Relaxed structures from a DFT study of CH3CHC adsorbed on Ir(100)

They can include metastable forms and reference structures, such as a clean host or a free molecule. Learned potentials proposed many of the starting structures, and made any amorphous part.

A slab (C3H4Ir80), relaxed in rev-vdW-DF2 with the first 48 atoms held:
87
Lattice="10.9144 0 0 0 10.9144 0 0 0 25" pbc="T T F"
Ir 0 0 6
Ir 2.729 0 6
Ir 5.457 0 6
Ir 8.186 0 6
Ir 0 2.729 6
Ir 2.729 2.729 6
Ir 5.457 2.729 6
Ir 8.186 2.729 6
Ir 0 5.457 6
Ir 2.729 5.457 6
Ir 5.457 5.457 6
Ir 8.186 5.457 6
Ir 0 8.186 6
Ir 2.729 8.186 6
Ir 5.457 8.186 6
Ir 8.186 8.186 6
Ir 1.364 1.364 7.929
Ir 4.093 1.364 7.929
Ir 6.822 1.364 7.929
Ir 9.55 1.364 7.929
Ir 1.364 4.093 7.929
Ir 4.093 4.093 7.929
Ir 6.822 4.093 7.929
Ir 9.55 4.093 7.929
Ir 1.364 6.822 7.929
Ir 4.093 6.822 7.929
Ir 6.822 6.822 7.929
Ir 9.55 6.822 7.929
Ir 1.364 9.55 7.929
Ir 4.093 9.55 7.929
Ir 6.822 9.55 7.929
Ir 9.55 9.55 7.929
Ir 0 0 9.859
Ir 2.729 0 9.859
Ir 5.457 0 9.859
Ir 8.186 0 9.859
Ir 0 2.729 9.859
Ir 2.729 2.729 9.859
Ir 5.457 2.729 9.859
Ir 8.186 2.729 9.859
Ir 0 5.457 9.859
Ir 2.729 5.457 9.859
Ir 5.457 5.457 9.859
Ir 8.186 5.457 9.859
Ir 0 8.186 9.859
Ir 2.729 8.186 9.859
Ir 5.457 8.186 9.859
Ir 8.186 8.186 9.859
Ir 1.368 1.369 11.771
Ir 4.099 1.357 11.816
Ir 6.82 1.363 11.826
Ir 9.545 1.363 11.814
Ir 1.357 4.1 11.816
Ir 4.08 4.08 11.838
Ir 6.814 4.089 11.824
Ir 9.54 4.101 11.811
Ir 1.364 6.822 11.825
Ir 4.09 6.815 11.823
Ir 6.82 6.82 11.814
Ir 9.55 6.828 11.819
Ir 1.363 9.546 11.814
Ir 4.103 9.538 11.807
Ir 6.829 9.55 11.82
Ir 9.555 9.556 11.83
Ir 8.184 -0.001 13.643
Ir 5.459 2.722 13.645
Ir 8.189 2.732 13.635
Ir 2.723 5.46 13.644
Ir 5.459 5.459 13.642
Ir 8.184 5.459 13.64
Ir 10.907 5.458 13.634
Ir 0 8.185 13.642
Ir 2.732 8.192 13.634
Ir 5.459 8.185 13.639
Ir 8.184 8.184 13.641
Ir 5.452 10.906 13.635
Ir 0.019 0.02 13.703
Ir 10.905 2.711 13.659
Ir 2.71 10.911 13.662
Ir 2.737 2.741 13.752
C 1.382 1.373 14.7
C 2.068 2.024 15.782
H 2.911 1.477 16.224
H 0.585 3.542 16.232
C 1.429 3.021 16.708
H 2.161 3.769 17.046
H 1.053 2.489 17.6

A slab (C3H4Ir80), relaxed in rev-vdW-DF2 with the first 48 atoms held:
87
Lattice="10.9144 0 0 0 10.9144 0 0 0 25" pbc="T T F"
Ir 0 0 6
Ir 2.729 0 6
Ir 5.457 0 6
Ir 8.186 0 6
Ir 0 2.729 6
Ir 2.729 2.729 6
Ir 5.457 2.729 6
Ir 8.186 2.729 6
Ir 0 5.457 6
Ir 2.729 5.457 6
Ir 5.457 5.457 6
Ir 8.186 5.457 6
Ir 0 8.186 6
Ir 2.729 8.186 6
Ir 5.457 8.186 6
Ir 8.186 8.186 6
Ir 1.364 1.364 7.929
Ir 4.093 1.364 7.929
Ir 6.822 1.364 7.929
Ir 9.55 1.364 7.929
Ir 1.364 4.093 7.929
Ir 4.093 4.093 7.929
Ir 6.822 4.093 7.929
Ir 9.55 4.093 7.929
Ir 1.364 6.822 7.929
Ir 4.093 6.822 7.929
Ir 6.822 6.822 7.929
Ir 9.55 6.822 7.929
Ir 1.364 9.55 7.929
Ir 4.093 9.55 7.929
Ir 6.822 9.55 7.929
Ir 9.55 9.55 7.929
Ir 0 0 9.859
Ir 2.729 0 9.859
Ir 5.457 0 9.859
Ir 8.186 0 9.859
Ir 0 2.729 9.859
Ir 2.729 2.729 9.859
Ir 5.457 2.729 9.859
Ir 8.186 2.729 9.859
Ir 0 5.457 9.859
Ir 2.729 5.457 9.859
Ir 5.457 5.457 9.859
Ir 8.186 5.457 9.859
Ir 0 8.186 9.859
Ir 2.729 8.186 9.859
Ir 5.457 8.186 9.859
Ir 8.186 8.186 9.859
Ir 1.365 1.363 11.826
Ir 4.093 1.372 11.82
Ir 6.824 1.363 11.814
Ir 9.555 1.357 11.824
Ir 1.366 4.089 11.815
Ir 4.087 4.098 11.831
Ir 6.815 4.093 11.819
Ir 9.543 4.083 11.811
Ir 1.359 6.826 11.771
Ir 4.097 6.82 11.814
Ir 6.822 6.822 11.824
Ir 9.544 6.814 11.816
Ir 6.829 9.547 11.822
Ir 9.563 9.537 11.838
Ir 1.372 9.556 11.816
Ir 4.105 9.56 11.807
Ir 0.007 0.002 13.645
Ir 5.458 0.002 13.639
Ir 8.184 0.002 13.642
Ir 2.729 2.727 13.643
Ir 5.46 2.727 13.641
Ir 8.184 2.728 13.64
Ir 10.911 2.732 13.635
Ir 8.186 5.45 13.634
Ir 5.459 5.458 13.642
Ir 5.452 8.189 13.634
Ir 8.183 8.18 13.644
Ir 2.737 10.91 13.635
Ir 0.019 5.45 13.661
Ir 2.709 5.477 13.702
Ir 2.733 8.167 13.662
Ir 10.901 8.195 13.753
C 1.357 6.845 14.703
C 0.708 7.533 15.784
H 10.109 6.048 16.244
H 1.25 8.381 16.221
C 10.626 6.899 16.713
H 9.874 7.632 17.042
H 0.24 6.534 17.612

A slab (C3H4Ir80), relaxed in rev-vdW-DF2 with the first 48 atoms held:
87
Lattice="10.9144 0 0 0 10.9144 0 0 0 25" pbc="T T F"
Ir 0 0 6
Ir 2.729 0 6
Ir 5.457 0 6
Ir 8.186 0 6
Ir 0 2.729 6
Ir 2.729 2.729 6
Ir 5.457 2.729 6
Ir 8.186 2.729 6
Ir 0 5.457 6
Ir 2.729 5.457 6
Ir 5.457 5.457 6
Ir 8.186 5.457 6
Ir 0 8.186 6
Ir 2.729 8.186 6
Ir 5.457 8.186 6
Ir 8.186 8.186 6
Ir 1.364 1.364 7.929
Ir 4.093 1.364 7.929
Ir 6.822 1.364 7.929
Ir 9.55 1.364 7.929
Ir 1.364 4.093 7.929
Ir 4.093 4.093 7.929
Ir 6.822 4.093 7.929
Ir 9.55 4.093 7.929
Ir 1.364 6.822 7.929
Ir 4.093 6.822 7.929
Ir 6.822 6.822 7.929
Ir 9.55 6.822 7.929
Ir 1.364 9.55 7.929
Ir 4.093 9.55 7.929
Ir 6.822 9.55 7.929
Ir 9.55 9.55 7.929
Ir 0 0 9.859
Ir 2.729 0 9.859
Ir 5.457 0 9.859
Ir 8.186 0 9.859
Ir 0 2.729 9.859
Ir 2.729 2.729 9.859
Ir 5.457 2.729 9.859
Ir 8.186 2.729 9.859
Ir 0 5.457 9.859
Ir 2.729 5.457 9.859
Ir 5.457 5.457 9.859
Ir 8.186 5.457 9.859
Ir 0 8.186 9.859
Ir 2.729 8.186 9.859
Ir 5.457 8.186 9.859
Ir 8.186 8.186 9.859
Ir 1.361 1.366 11.812
Ir 4.086 1.369 11.807
Ir 6.821 1.366 11.81
Ir 9.551 1.369 11.81
Ir 1.361 4.095 11.819
Ir 4.098 4.105 11.832
Ir 6.822 4.094 11.841
Ir 9.547 4.097 11.819
Ir 1.361 6.82 11.819
Ir 4.098 6.809 11.833
Ir 6.823 6.821 11.839
Ir 9.545 6.816 11.82
Ir 1.361 9.548 11.813
Ir 4.085 9.547 11.807
Ir 6.82 9.548 11.81
Ir 9.552 9.544 11.809
Ir 2.728 0 13.633
Ir 8.184 -0.001 13.631
Ir 10.911 -0.001 13.633
Ir 0.003 2.721 13.639
Ir 2.722 2.722 13.638
Ir 5.446 2.695 13.634
Ir 8.194 2.696 13.64
Ir 2.699 5.456 13.644
Ir 10.908 5.457 13.638
Ir 0.002 8.192 13.64
Ir 2.723 8.192 13.638
Ir 5.445 8.215 13.63
Ir 8.193 8.218 13.64
Ir 5.456 10.913 13.63
Ir 5.338 5.462 13.796
Ir 8.265 5.457 13.775
C 6.95 5.443 15.081
C 5.868 5.446 15.963
H 5.779 3.31 16.327
H 5.618 6.423 16.399
C 5.471 4.256 16.802
H 4.381 4.24 16.943
H 5.949 4.325 17.794

A slab (C3H4Ir80), relaxed in rev-vdW-DF2 with the first 48 atoms held:
87
Lattice="10.9144 0 0 0 10.9144 0 0 0 25" pbc="T T F"
Ir 0 0 6
Ir 2.729 0 6
Ir 5.457 0 6
Ir 8.186 0 6
Ir 0 2.729 6
Ir 2.729 2.729 6
Ir 5.457 2.729 6
Ir 8.186 2.729 6
Ir 0 5.457 6
Ir 2.729 5.457 6
Ir 5.457 5.457 6
Ir 8.186 5.457 6
Ir 0 8.186 6
Ir 2.729 8.186 6
Ir 5.457 8.186 6
Ir 8.186 8.186 6
Ir 1.364 1.364 7.929
Ir 4.093 1.364 7.929
Ir 6.822 1.364 7.929
Ir 9.55 1.364 7.929
Ir 1.364 4.093 7.929
Ir 4.093 4.093 7.929
Ir 6.822 4.093 7.929
Ir 9.55 4.093 7.929
Ir 1.364 6.822 7.929
Ir 4.093 6.822 7.929
Ir 6.822 6.822 7.929
Ir 9.55 6.822 7.929
Ir 1.364 9.55 7.929
Ir 4.093 9.55 7.929
Ir 6.822 9.55 7.929
Ir 9.55 9.55 7.929
Ir 0 0 9.859
Ir 2.729 0 9.859
Ir 5.457 0 9.859
Ir 8.186 0 9.859
Ir 0 2.729 9.859
Ir 2.729 2.729 9.859
Ir 5.457 2.729 9.859
Ir 8.186 2.729 9.859
Ir 0 5.457 9.859
Ir 2.729 5.457 9.859
Ir 5.457 5.457 9.859
Ir 8.186 5.457 9.859
Ir 0 8.186 9.859
Ir 2.729 8.186 9.859
Ir 5.457 8.186 9.859
Ir 8.186 8.186 9.859
Ir 1.369 1.359 11.771
Ir 4.099 1.372 11.816
Ir 6.82 1.365 11.826
Ir 9.546 1.366 11.815
Ir 1.363 4.097 11.814
Ir 4.103 4.105 11.807
Ir 6.829 4.093 11.82
Ir 9.556 4.087 11.83
Ir 1.364 6.822 11.824
Ir 4.09 6.829 11.822
Ir 6.82 6.824 11.814
Ir 9.55 6.815 11.82
Ir 1.357 9.543 11.816
Ir 9.54 9.543 11.811
Ir 4.08 9.563 11.838
Ir 6.814 9.555 11.824
Ir 5.459 0.007 13.645
Ir 5.452 2.737 13.635
Ir 8.184 2.729 13.643
Ir 0.001 5.459 13.642
Ir 2.732 5.452 13.633
Ir 5.459 5.459 13.639
Ir 8.184 5.46 13.641
Ir 2.723 8.183 13.644
Ir 5.459 8.184 13.642
Ir 8.185 8.184 13.64
Ir 10.907 8.186 13.634
Ir 8.189 10.912 13.635
Ir 10.907 0.019 13.661
Ir 0.019 2.709 13.702
Ir 2.71 2.733 13.662
Ir 2.738 10.901 13.753
C 1.388 1.359 14.702
C 2.073 0.707 15.784
H 2.922 1.248 16.222
H 0.586 10.11 16.24
C 1.435 10.627 16.713
H 2.166 9.875 17.044
H 1.067 0.244 17.608
